First-principles data

When a free-standing (11-20) film of 10 cation layers cut from wurtzite (P63mc) AlN (with 1 HCl taken up on each face per 27 Å² cell) is calculated with one-shot HSE06 on r2SCAN+rVV10 orbitals and geometries (remark: this method missed its lab check; sensitive to the arrangement of H; the k-mesh can miss a band edge), the depth of the bulk valence band maximum below the average of the two surface vacuum levels is 8.27 eV.
We ran harmonic transition-state theory on r2SCAN+rVV10//rev-vdW-DF2 on C–O bond cleavage in chemisorbed CO, leaving C and O adatoms on Mo(321) (remark: the same calculation in rev-vdW-DF2 missed its lab check on barriers) and found that its lg(k_fwd/s⁻¹) at 200 °C is 6.8, its lg(k_fwd/s⁻¹) at 300 °C is 7.8, its lg(k_fwd/s⁻¹) at 400 °C is 8.5, its log₁₀(k_−1/s⁻¹), reverse step, per site with θ = 1 for each reacting adsorbate, T = 300 °C is -4.8 and its log10 of the reaction probability per gas-surface collision at 300 °C is 0.0.
We ran HSE06 on r2SCAN+rVV10 geometries on a free-standing (112) slab of tetragonal (P42/nmc) Hf0.5Zr0.5O2 with 8 cation layers (indexed on a 3.6 × 3.6 × 5.2 Å cell, Hf and Zr in alternate planes, with 1 × (3 O replaced by 2 N) on each face per 37 Å² cell) (remark: not checked against measurements; it may have no barrier to the lower form; only metastable; the k-mesh can miss a band edge) and found that its electron affinity (EA) from the bulk conduction band minimum, higher-vacuum-level face is 0.95 eV and its electron affinity from the bulk CBM at the surface with the lower vacuum level is 0.87 eV.
We ran binary-encounter-Bethe (BEB) theory on Hartree-Fock orbitals with an ωB97M-V threshold on gaseous Ir(chd) (name: (1,3-cyclohexadiene)iridium) (remark: not checked against measurements; Hartree-Fock's electronic state may differ from DFT's) and found that its electron-impact TICS at 50 eV is 19.6 Å², its electron-impact TICS at 70 eV is 20.5 Å², its electron-impact TICS at 100 eV is 19.9 Å², its electron-impact TICS at 200 eV is 15.7 Å², its electron-impact TICS at 500 eV is 9.22 Å² and its electron-impact TICS at 1000 eV is 5.59 Å².
We ran r2SCAN+rVV10 on t-phase ZrO2 (space group P42/nmc) with 6.25 cation% Y and 6.25 cation% Ta (on a (001) polar-phase template at 0% epitaxial strain, in its own energetically favored orientation, one Zr28Y2Ta2O64 quasirandom configuration) (remark: this method missed its lab check) and found that its energy relative to the polar orthorhombic Pca2_1 film is 22.0 meV per formula unit.
When the reaction N-H* + Hf(NMe2)4 → N-Hf(NMe2)3* + HNMe2 (Hf(NMe2)4 = tetrakis(dimethylamido)hafnium) at a full inhibitor layer of butyltrihydroxysilane (bound by Si(nBu)(OH)3 + NH2* → SiC4H11O3* + NH3; 3.4 per nm²), less one molecule per cell, on amorphous Si3N4 with surface densities of 4.3 NH2 and 4.3 NH per nm² (supercell area of 1.16 nm²) is calculated with rev-vdW-DF2//r2SCAN+rVV10 (remark: not checked against measurements; its edge-sharing tetrahedra may be unusually reactive; one patch of a glass that a learned potential made; the reference layer relaxed to a lower form; the separated products may be too high; the slab has a lower form), the reaction energy including product desorption, relative to the separated reactants is 0.00 eV.
When an ordered monolayer of the phosphonic acid C2H7O3P (R-PO(OH)2 → RPO3H* + ½ H2, R = ethyl) on clean (100) facet of TiN (Γ = 3.2 molecules nm⁻², 2/cell) is calculated with rev-vdW-DF2 (remark: this kind of calculation missed its lab check; such changes were mostly too negative), the work function shift relative to the uncoated surface is 0.34 eV.
We ran rev-vdW-DF2 on PtSi(011) (axes b < a < c), Si-terminated, with an atomic I adlayer (A = 1.58 nm²) and found that its eΦ at an adsorbate coverage of 7.6 per nm² is 4.96 eV, its average Bader charge per adsorbate at a coverage of 7.6 nm⁻² is -0.31 e, its eΦ at an adsorbate coverage of 10.1 per nm² is 4.72 eV and its average Bader charge per adsorbate at a coverage of 10.1 nm⁻² is -0.16 e.
We ran ωB97M-V//ωB97X-D3(BJ) on dissociative electron attachment to gas-phase CF3CH2OCF2CHF2 forming CF3CH2⁻ and CHF2CF2O (parent molecule: 1,1,2,2-tetrafluoroethyl 2,2,2-trifluoroethyl ether) (remark: not checked against measurements) and found that its thermodynamic energy threshold E_thr at 0 K is 2.43 eV.
We ran HSE06 ΔSCF on r2SCAN+rVV10 geometries on a C atom (in a molecule with no bond to the surface; bonded to 3 H and N; one of 4 alike) of intact adsorbed Hf(NEtMe)4 on hydroxylated α-cristobalite SiO2(101) (single silanols, 4.9 OH/nm²) (θ = 0.61 nm⁻²) (remark: its lab check passed, but had no case like this; at best metastable, as a reacted form is lower) and found that its C 1s XPS peak position on a binding-energy scale zeroed at the adsorbate-free surface's vacuum level and calibrated with one measured line is 290.84 eV.
When gaseous MoOCl(NMe2) (name: chloro(dimethylamido)oxomolybdenum) is calculated with binary-encounter-Bethe (BEB) theory on Hartree-Fock orbitals with an ωB97M-V threshold (remark: not checked against measurements; Hartree-Fock's electronic state may differ from DFT's; a ground state's spin is unsure), the Maxwellian electron-impact ionization rate coefficient at Te = 2 eV is 3.7e-16 m³/s, the Maxwellian electron-impact ionization rate coefficient at Te = 3 eV is 2.8e-15 m³/s, the Maxwellian electron-impact ionization rate coefficient at Te = 5 eV is 1.9e-14 m³/s and the Maxwellian electron-impact ionization rate coefficient at Te = 10 eV is 1e-13 m³/s.
When the gas-phase reaction CH3CH(CH3)NH2 → CH3CHNH2 + CH3 is calculated with a collision-limit estimate on PBE0-D3(BJ) with Lindemann falloff (remark: not checked against measurements), the lg(k_upper / s⁻¹) at 300 °C, 100 Pa of N2 is -10.6.
We ran r2SCAN meta-GGA on an NbOI2-type monolayer of NbOBr2 (at -2% strain along the metal-oxygen chain axis with the other axis held, relaxed from a polar start) (remark: not checked against measurements; it has no polar well) and found that its lattice constant along the metal-oxygen chain axis is 3.808 Å, its lattice constant along the halogen-bridged axis is 7.033 Å, its vertical distance between the topmost and bottommost atoms is 4.21 Å, its metal dimerization (long minus short metal-metal distance across the halogen bridges) is 1.016 Å, its 2D stress along the metal-oxygen chain axis (positive if tensile) is -2.48 N/m and its 2D stress along the halogen-bridged axis (positive if tensile) is -0.10 N/m.
When Y at the Ga position in beta-Ga2O3 (space group C2/m) (4i Wyckoff site, 6 O neighbours, mean distance 2.00 Å) is calculated with DD-RSH-CAM (remark: this charge state isn't settled), the nearest-neighbour distance dNN of Y (neighbour: O), charge +2 is 2.10 Å, the off-center distance of the Y dopant, charge state +2 is 0.40 Å, the nearest-neighbour distance dNN of Y (neighbour: O), charge +1 is 2.13 Å, the off-center distance of the Y dopant, charge state +1 is 0.15 Å, the nearest-neighbour distance dNN of Y (neighbour: O), charge 0 is 2.14 Å and the off-center distance of the Y dopant, charge state 0 is 0.12 Å.
We ran transition-state theory on HSE06-D3(BJ)//r2SCAN+rVV10 on the reaction Mo(cht)(CO)2* + H2 → MoH(CO)2(cht·H)* on amorphous Al2O3 with 7.2 OH per nm², carrying the product of Mo(cht)(CO)3 → Mo(cht)(CO)2* + CO (1.11 nm² surface unit cell, gas-phase pressure of 10 Pa) (remark: not checked against measurements; a higher saddle may lie on the way; one patch of a glass that a learned potential made; the slab has a lower form; with estimated vibrations) and found that its log10 of the rate constant from the adsorbed state in s⁻¹ at 250 °C is -0.4.
We ran DD-PBE0 on self-trapped holes (a peroxide at charge +2) in amorphous In-Ga-Zn oxide (In:Ga:Zn = 1:3:2) (on atoms within a few Å of an O site at the top of the valence band, originally bonded to Ga at 1.91 Å, Zn at 1.94 Å, In at 2.02 Å) (remark: a learned potential made the glass; not checked against measurements, and a related check on crystals missed; a single hole may be bound too weakly; one site in one model) and found that its effective correlation energy U is -0.67 eV.
We ran r2SCAN meta-GGA on an O atom (bonded to 3 In and 1 Ga; 3.34 Å from the defect) at interstitial H (charge +1; as a hydroxyl; nearest metals Ga at 2.5 Å, Ga at 2.6 Å, Ga at 2.7 Å, In at 2.8 Å and Zn at 2.8 Å) in amorphous InGaZnO4 quenched at 270 K/ps (remark: not checked against measurements; a learned potential made the glass; without the cell's charged background, about 0.2 eV higher per unit of positive charge; with the core hole its sign may differ) and found that its O 1s binding energy shift in the initial-state approximation, relative to the O mean in the pristine film is 0.36 eV and its initial-state oxygen 1s core-electron binding energy minus that of the same atom without the defect is 0.12 eV.
We ran r2SCAN with half a core hole on an O atom (neighbours Zn at 1.87 Å (which has 4 O), Zn at 1.94 Å (5 O), Zn at 2.03 Å (6 O), Ga at 2.04 Å (5 O)) in a-InGaZnO (In:Ga:Zn = 1:1:4) (quenched sample no. 3, free of defects, convolved with a 1 eV broadening function, energies calibrated on the observed peak of ZnO) (remark: not checked against measurements; a learned potential made the glass) and found that its O K-edge XANES peak height (absolute cross section, peak 1 of 4) is 0.96 Mb, its X-ray absorption cross-section σ at the 2nd of 4 O K-edge peaks is 1.14 Mb, its oxygen K-edge X-ray absorption cross section at peak 3 of 4 is 0.80 Mb and its photoabsorption cross-section σ at O K-edge peak 4 of 4 is 0.60 Mb.
When a wurtzite Al0.67Sc0.33N(0001) capacitor with short-circuited Pt(111) electrodes (8 cation planes thick, ordered alloy with zigzag chains of the rarer cation, fcc Pt strained to fit the film, abrupt single-domain model, with 1/3 N removed and 1/3 O added for each outermost cation at its top interface, polarized toward the top interface) is calculated with RPBE on r2SCAN+rVV10 geometries (remark: not checked against measurements), the top-contact Schottky barrier for electrons minus that of the stoichiometric contact is -0.69 eV.
When the aqueous-phase reaction of HF plus HCl with the low-k SiCOH model cluster Si(CH3)3–OSiH3 that breaks the Si–O bond (explicit solvation by 3 extra waters, 1 molar etchant in preassociated form, direct channel, not via an adduct) is calculated with ωB97M-V/SMD//B3LYP-D4 (remark: this method missed its lab check), the ΔG(separated reactants → reactant complex) at 25 °C is 26.6 kJ mol⁻¹, the ΔG(TS) vs. isolated reactants at 25 °C (Si–F formation, Si–O scission, 3 H transfers) is 79.8 kJ mol⁻¹ and the relative Gibbs energy of the post-reaction complex (25 °C, separated reactants as zero) is 11.9 kJ mol⁻¹.
We ran B2GP-PLYP-D3(BJ)//ωB97X-D3(BJ) on the gas-phase dissociative ionization e⁻ + In(OiPr)3 → In(OiPr)2 + OiPr⁺ (rearranged) + 2 e⁻ (remark: not checked against measurements) and found that its thermodynamic energy threshold E_thr at 0 K is 8.75 eV.
When the step NiCl2* + H* → NiCl* + HCl* on the Ni-terminated δ-Ni2Si(100) surface (axis setting b < a < c) is calculated with harmonic transition-state theory on r2SCAN+rVV10//rev-vdW-DF2 (remark: the same calculation in rev-vdW-DF2 missed its lab check on barriers; the saddle has no imaginary mode on a rigid slab), the log10 of the forward rate constant in site⁻¹ s⁻¹ at 200 °C and unit coverages is 0.3, the log10 of the forward rate constant in site⁻¹ s⁻¹ at 300 °C and unit coverages is 2.6, the log10 of the forward rate constant in site⁻¹ s⁻¹ at 400 °C and unit coverages is 4.2 and the log₁₀(k_−1/s⁻¹), reverse step, per site with θ = 1 for each reacting adsorbate, T = 300 °C is 9.7.
We ran DFT (PBEsol) on Sc at the Σ9 (221)[1-10] symmetric tilt grain boundary in fcc Cu (one solute atom per 0.77 nm²) (remark: the same calculation in r2SCAN missed its lab check) and found that its segregation energy at the most stable site, relative to a substitutional site in bulk Cu (negative = favorable segregation) is -0.62 eV.
When adsorbed atomic N on the (0001) surface of Ru (space group P63/mmc) (unreconstructed, with the A step (close-packed, with a square microfacet), on the vicinal (01-19) surface with terraces 10.5 Å wide on average, between A and B steps in turn, one N per 8.1 Å of step, with N at the step, in an fcc hollow, bonded to 2 Ru of the terrace and 1 Ru of the step's foot) is calculated with DFT (PBEsol), the height relative to the unrelaxed step edge is -1.01 Å, the Δx from the unrelaxed step edge (+x towards the lower terrace) is 3.22 Å and the d_min(N-Ru) is 1.91 Å.
We ran a collision-limit estimate on ωB97M(2)//PBE0-D3(BJ) with Lindemann falloff on the gas-phase reaction Al(Me-amd)(CH3)2 → Al(CH3)2 + Me-amd (Me-amd: N,N'-dimethylacetamidinate) (remark: not checked against measurements) and found that its lg(k_upper / s⁻¹) at 300 °C, 100 Pa of N2 is -26.3.
When a single gas-phase pair of neutral Ru and Tl atoms (energetically lowest electronic state obtained) is calculated with scalar-relativistic r2SCAN, the HOMO level at 1.5 Å separation is -4.25 eV, the HOMO level at 1.6 Å separation is -3.76 eV, the HOMO level at 1.8 Å separation is -4.07 eV, the HOMO level at 2 Å separation is -4.19 eV, the HOMO level at 2.2 Å separation is -3.82 eV and the HOMO level at 2.4 Å separation is -3.57 eV.
We ran r2SCAN+rVV10 on tetragonal (P42/nmc) ZrO2:Sc,Cl with Sc at a cation-site fraction of 3.12% and Cl at an anion-site fraction of 1.56% (relaxed lattice parameters and positions (zero stress), one Zr31ScO63Cl SQS, no configurational averaging) (remark: not checked against measurements) and found that its Hill average of the bulk modulus, KH is 180 GPa and its polycrystalline shear modulus in the Hill approximation is 54 GPa.
When a free-standing (101) slab of monoclinic (P21/c) HfO2 with 7 cation layers (clean slab) is calculated with one-shot HSE06 on r2SCAN+rVV10 orbitals and geometries (remark: not checked against measurements), the specific surface energy (mean of both faces) is 1.70 J/m² and the relative energy ΔE referenced to monoclinic P21/c bulk is 620.4 meV per cation.
When HfNi3 (space group R-3m) (r2SCAN-relaxed structure) is calculated with PBEsol + Boltzmann transport with a constant mean free path (remark: not checked against measurements), the transverse ordinary magnetoresistance Δρ/ρ0 (three-axis mean, B × mean free path = 100 T·nm) is 1.1 %, the transverse ordinary magnetoresistance Δρ/ρ0 (three-axis mean, B × mean free path = 1000 T·nm) is 41 %, the longitudinal orbital magnetoresistance Δρ/ρ at Bℓ = 100 T nm, averaged over three axes is 0.43 % and the longitudinal orbital magnetoresistance Δρ/ρ at Bℓ = 1000 T nm, averaged over three axes is 12 %.
We ran r2SCAN meta-GGA on LaRuSi3 (space group I4mm) (r2SCAN-relaxed structure) and found that its G/A (ballistic) across (001) is 0.529 ×10¹⁵ S/m², its G/A (ballistic) across (100) is 0.393 ×10¹⁵ S/m², its G/A (ballistic) across (110) is 0.377 ×10¹⁵ S/m², its G/A (ballistic) across (101) is 0.420 ×10¹⁵ S/m² and its G/A (ballistic) across (111) is 0.395 ×10¹⁵ S/m².
We ran LC-ωPBE-D3(BJ)/SMD//B3LYP-D4 with no outer waters on the aqueous conversion of [Ti(C8H5O4)(OH)3(H2O)2] (distorted octahedral, singlet, ligand bound by 1 carboxyl O, protonated at carboxyl O) to [Ti(C8H5O4)(OH)3(H2O)] (octahedral, singlet, ligand bound by 2 carboxyl O, protonated at carboxyl O) (balanced by liquid water; ligand, in any protonation state: phthalate) (remark: not checked against measurements) and found that its standard Gibbs free energy change at 25 °C is -9.4 kJ mol⁻¹.
We ran DLPNO-CCSD(T)/CBS//B3LYP-D4 plus ωB97M-V/SMD solvation with no outer waters and a literature proton hydration energy on the ionization of the monoanion [VO2F(OH)]⁻ to the dianion [VO3F]²⁻ and H⁺ in aqueous media (remark: the same calculation in ωB97M-V/SMD missed its lab check; the method's mean absolute error on like measurements is 4.4 log units; a large T1 diagnostic) and found that its negative base-10 logarithm of the acid dissociation constant at 25 °C is 15.1.